{"compound": "SrZrO3 in the perovskite structure with 1 Na and 1 F substituting for Sr and O, respectively, per 8 f.u.", "system": "lowest-energy ordering sampled, stress-free Pm structure, pseudocubic axes labeled so that a ≤ b ≤ c", "method": "r2SCAN+rVV10", "remark": "this method missed its lab check; the cell is polar, so this may be a frozen ferroelectric's response; its force constants are noisier than usual", "soft-mode frequency ω_s in the a direction [1/cm]": 71, "wavenumber of the soft transverse optical phonon polarised along b [1/cm]": 215, "c-axis soft-mode frequency [1/cm]": 215, "proportion of the ionic dielectric response along a arising from the soft phonon": 0.10, "soft-mode dielectric strength normalised to the sum over all polar phonons (E ∥ b)": 0.15, "relative contribution of the soft mode to the lattice dielectric constant along c": 0.33}